According to AM05, Zr3GeN (Cmcm) has a DOS near EF (about ±0.4 eV) of 0.481 states/eV per atom.

At the r2SCAN level, the (10-10) surface plane of trigonal Sr6Rh2Ag (P-31m, no. 162) (thickness t = 12.7 Å) shows a mean distance to the closest neighbouring atom of 2.774 Å, a distance between the top and bottom atomic planes of the slab of 10.42 Å and a separation of the closest pair of atoms of 2.612 Å.

According to BEEF-vdW, a (111) film of TiAl3 (about 11 Å thick) has a DOS near EF (about ±0.2 eV) of 0.381 states/eV per atom.

At the SevenNet-l3i5+D3(BJ) (machine-learned potential) level, the (100) surface of GaMoO4F (P4/nmm) (6.8 Å film) shows a surface energy γ of 0.42 J m⁻².

According to HSE06, a (0001) film of Ba2NiF6 (about 9 Å thick (on the ordered crystal's own axes)) has an ionization potential of 6.39 eV.

According to r2SCAN, a Cd dopant on a Ti site in tetragonal Ti4O5 (I4/m, no. 87) (1 in every 16 substituted) has a DOS near EF (about ±0.4 eV) of 0.389 states/eV per atom.

At the PBEsol level, orthorhombic Fe3Co3Ga2 (Pmmm, no. 47) shows a ΔEf of -0.16 eV atom⁻¹.

At the rMS-RPBEl level, Mn substituting for Si (next to 2 Si and 6 Zr) in ZrSi2 (Cmcm) (1 in 36) (remark: doubtful: it includes the strain energy of another functional's geometry) shows a substitution energy E_sub of 0.90 eV.

According to LDA, tetragonal B5N2P2As (I-4m2, no. 119) (remark: doubtful: it includes the strain energy of another functional's geometry) has a ΔEf of -0.31 eV atom⁻¹.

At the r2SCAN level, cubic PtGeTe (P213, no. 198) shows a ΔEf of -0.48 eV atom⁻¹.

According to r2SCAN, orthorhombic ZrNb2Mo2 (Cmcm, no. 63) has a DOS near EF (about ±0.2 eV) of 1.103 states/eV per atom.

According to HSE06, the (11-20) surface plane of trigonal MgCd3Se3Te (P3m1, no. 156) (thickness t = 8.7 Å) has an electron affinity χ of 3.74 eV.